| compound | symmetry | method | bulk modulus [GPa] |
|---|---|---|---|
| K2NaIrH6 | Fm-3m, No. 225 | DFT (PBEsol) | 32 |